DD-RSH-CAM gives an oxygen vacancy defect (VO) in monoclinic Ba3Bi2(PO4)4 in No. 15 (crystallographic site 8f, atomic coordinates (0.07, 0.32, 0.4)) a transition level above valence band (+2/0) of 4.71 eV and a transition level below conduction band (+2/0) of 2.69 eV.

r²SCAN with HSE06 band edges gives Ga on N's site in ScGa3N4 in Cm (site 2a at 0.31 0 0.3) (remark: further charges may be stable) a transition level above valence band (+1/0) of 1.95 eV, a transition level below conduction band (+1/0) of 1.44 eV, a transition level above valence band (0/-1) of 2.54 eV, a transition level below conduction band (0/-1) of 0.84 eV, a transition level above valence band (-1/-2) of 2.98 eV and a transition level below conduction band (-1/-2) of 0.41 eV.

r²SCAN with HSE06 band edges predicts that a tantalum interstitial (Ta_{i}) in beta-tantalum oxynitride (remark: further charges may be stable) has a transition level above valence band (+5/+4) of 1.22 eV, a transition level below conduction band (+5/+4) of 1.91 eV, a transition level above valence band (+4/+3) of 1.56 eV, a transition level below conduction band (+4/+3) of 1.56 eV, a transition level above valence band (+3/+2) of 2.12 eV and a transition level below conduction band (+3/+2) of 1.01 eV.

r²SCAN with HSE06 band edges gives Ba on In's site in Ba3In2O6 in I4/mmm (remark: further charges may be stable) a transition level above valence band (+1/-1) of 0.69 eV and a transition level below conduction band (+1/-1) of 1.40 eV.

HSE06 predicts that chlorine substituting for selenium (ClSe) in monoclinic Ba2B4Se13 in No. 14 (4e Wyckoff site, (x, y, z) = (0.46, 0.23, 0.94)) has a transition level above valence band (+1/0) of 0.82 eV, a transition level below conduction band (+1/0) of 1.43 eV, a transition level above valence band (0/-1) of 0.92 eV and a transition level below conduction band (0/-1) of 1.33 eV.

DD-RSH-CAM predicts that a gallium-on-calcium antisite (GaCa) in tetragonal CaGa2Se4 (calcium selenogallate) in No. 97 (remark: further charges may be stable) has a transition level above valence band (+1/-1) of 1.25 eV and a transition level below conduction band (+1/-1) of 1.87 eV.

r²SCAN with HSE06 band edges predicts that O vacancy in Zn2AlO2N in Cmc21 (remark: further charges may be stable) has a transition level above valence band (+2/0) of 1.53 eV and a transition level below conduction band (+2/0) of 1.78 eV.

DD-RSH-CAM predicts that molybdenum substituting for vanadium (Mo_{V}) in α-magnesium pyrovanadate in No. 14 (4e Wyckoff site, (x, y, z) = (0.36, 0.74, 0.03)) (remark: further charges may be stable) has a transition level above valence band (+1/0) of 4.69 eV and a transition level below conduction band (+1/0) of 1.98 eV.

r²SCAN with HSE06 band edges predicts that nitrogen substituting for oxygen (NO) in rhombohedral Li8PbO6 (octalithium plumbate) in No. 148 has a transition level above valence band (+3/+1) of 0.82 eV, a transition level below conduction band (+3/+1) of 3.27 eV, a transition level above valence band (+1/0) of 1.32 eV, a transition level below conduction band (+1/0) of 2.77 eV, a transition level above valence band (0/-1) of 2.50 eV and a transition level below conduction band (0/-1) of 1.58 eV.

r²SCAN with HSE06 band edges gives a hydrogen interstitial defect (H_{i}) in M'-yttrium tantalate in No. 13 a transition level above valence band (+1/-1) of 4.07 eV and a transition level below conduction band (+1/-1) of 1.60 eV.

HSE06 gives molybdenum substituting for arsenic (MoAs) in orthorhombic arsenic pentoxide (crystallographic site 4a located at 0.12, 0.65, 0.9) a transition level above valence band (+1/0) of 2.48 eV, a transition level below conduction band (+1/0) of 1.29 eV, a transition level above valence band (0/-1) of 3.63 eV and a transition level below conduction band (0/-1) of 0.13 eV.

r²SCAN+rVV10 with HSE06 band edges gives silicon substituting for arsenic (SiAs) in orthorhombic Sr3As4 in No. 43 (Wyckoff 16b, (x, y, z) = (0.09, 0.5, 0.0)) a transition level above valence band (+1/0) of 0.21 eV, a transition level below conduction band (+1/0) of 0.93 eV, a transition level above valence band (0/-1) of 0.62 eV and a transition level below conduction band (0/-1) of 0.52 eV.